Computed values

| formula | symmetry | system | theory | remark | result |
|---|---|---|---|---|---|
| hexagonal Ti | P6<sub>3</sub>/mmc, No. 194 | unsupported Ø 0.87 nm nanowire with [2-1-10] axial orientation, made, 10 atoms in one repeat length | PBEsol on rescaled r²SCAN geometries | this method missed its lab check on elements' work functions | work function 3.68 eV |
| 4H-SiC | - | substitutional Ag impurity at the Si site (Ag<sub>Si</sub>), 4H polytype, charge +1, spin 1, on the hexagonal site of Si, about C1 symmetry, nucleus: Si with 4 C at 1.86 to 1.89 Å, 1.86 Å from the atom with the most spin | r²SCAN on HSE06 geometries | - | spin density integrated over the atom's Voronoi cell 0.005 electrons |
| bixbyite In<sub>2</sub>O<sub>3</sub> | - | Mg-vacancy pair (Mg<sub>In</sub>–Va<sub>In</sub>), lowest-energy configuration for each charge state | DD-r²SCAN | the supercell may bias an open shell's anisotropy; not checked against measurements | min. slope of formation energy vs. (001) biaxial tensile strain across orientational variants of the defect, q = -1, E<sub>F</sub> = VBM -25 meV/%; largest (most positive) strain derivative of the formation energy among defect orientations, (001) biaxial tension, charge state -1, Fermi level at the valence band maximum 65 meV/%; strain sensitivity of the defect formation energy under [110] uniaxial tensile stress, signed minimum over orientations (q = -1, Fermi level at VBM) -44 meV/%; maximum strain derivative of the defect formation energy over orientations, uniaxial tension along [110], charge state -1, Fermi level at the VBM 89 meV/% |
| an O vacancy with added F near the interface of monoclinic HfO2(001) on amorphous SiO2 | - | 0.8 Å into the monoclinic HfO2 from interface 2 | DFT-HSE06 | one site in one model; shallow levels aren't counted; includes a wider rearrangement of the stack | favoured charge state with the Fermi level at the valence band edge of monoclinic HfO<sub>2</sub> 1 e; q<sub>stable</sub> (E<sub>F</sub> at CBM of m-HfO<sub>2</sub>) -1 e |
| Co diffusion along the Σ19 (331)[1-10] symmetric tilt grain boundary in fcc Cu | - | - | RPBE | the same calculation in r2SCAN missed its lab check | energy of Co in the substitutional position above its ground-state configuration there 0.00 eV; relative stability of the Co_Cu–V_Cu pair (energy above the most stable Co state there) 0.73 eV; energy difference between the Co interstitial or interstitialcy and the most stable state of Co there 0.71 eV |
| V_O in amorphous In-W-Zn-O (In:W:Zn = 3:1:2 at. ratio) | - | electron chemical potential at the CBM, 20 sampled sites that can bind excess electrons | HSE06 (relaxed in HSE06) | a learned potential made the glass; not checked against measurements; single trapped electrons weren't searched, and may be lower in hybrids | fraction of sites for which q = 0 is the stable charge state 75 %; fraction of sites for which q = +2 is the stable charge state 25 % |
| orthorhombic Cu<sub>3</sub>Sn | Pmmn, No. 59 | (1 0 0) face, D0a structure, axes b < c < a, 16.4 Å slab, relaxed in the 1×1 cell, cut between atomic planes 1.35 Å apart, with Cu and Sn outermost on one side and Cu on the other, on the side cut with Cu outermost, for the Cu atom 1.11 Å below the outermost atom | DFT-r2SCAN | - | atomic displacement along the outward surface normal from the bulk-truncated position -0.01 Å; displacement parallel to the surface from the ideal bulk site 0.22 Å; net Bader charge -0.08 e; d<sub>min</sub>(Cu-Cu) 2.409 Å |
| wurtzite AlN | P6<sub>3</sub>mc, No. 186 | Sc-N pair (Sc<sub>Al</sub>–N<sub>i</sub>), charge +2, spin 1/2, about Cs symmetry, nucleus: Al with 4 N at 1.86 to 1.92 Å, 3.37 Å from the atom with the most spin, mean of 2 alike | r²SCAN on HSE06 geometries | - | ²⁷Al nuclear quadrupole coupling constant (NQCC) 4.21 MHz; spin density integrated over the atom's Voronoi cell 0.001 electrons |
| a-InGaZnO (In:Ga:Zn = 3:1:2) with one O atom replaced by N | - | on the oxygen site formerly bound to zinc at 1.93 and 2.22 Å and to indium at 2.17 and 2.26 Å | HISS | a learned potential made the glass; not checked against measurements, and a related check on crystals missed; a single hole may be bound too weakly; one site in one model; includes a lasting rearrangement of the glass | donor ionization energy (+/0) 1.08 eV; (+/0) CTL above the VBM 1.79 eV |
| amorphous Ga2O3 | - | O atom (bonded to 3 Ga; 2.66 Å from the defect) at an O vacancy with one H 2.1 Å away (charge -1; as H on metal; the missing O was bonded to 3 Ga; the metals nearest to the vacant site are Ga at 1.4 Å, Ga at 1.6 Å, Ga at 2.2 Å, Ga at 3.2 Å and Ga at 3.6 Å) | HSE06 on r²SCAN geometries | such values missed their lab check; a learned potential made the glass; metals trap two of the electrons | ¹⁷O NMR quadrupolar coupling parameter C_Q 5.52 MHz |
| oxygen interstitial near the heterointerface of an amorphous HfO<sub>2</sub> film on amorphous InGa<sub>3</sub>Zn<sub>2</sub>O<sub>8</sub> | - | a-HfO<sub>2</sub>, 0.1 Å from interface 2, bonding 1 In + 2 O (charge +2) / 2 Ga + 1 In + 1 Zn (charge -2) | DFT-HSE06 | one site in one model; the defect moves or rebonds away from this site; this method missed its lab check | A<sub>iso</sub>(17O) of the atom with the highest spin population, q = -1 -64.1 MHz |
| (111) face of bare rhodium | - | ordered monolayer of C6H6O (R-OH → RO* + ½ H2, R = phenyl), surface density 4.02 molecules per nm², 2 in each cell | r²SCAN+rVV10 on rev-vdW-DF2 geometries | this kind of calculation missed its lab check; such changes were mostly too negative; a ring has leant over, and binds through its carbons | WF shift vs. uncoated substrate -0.78 eV |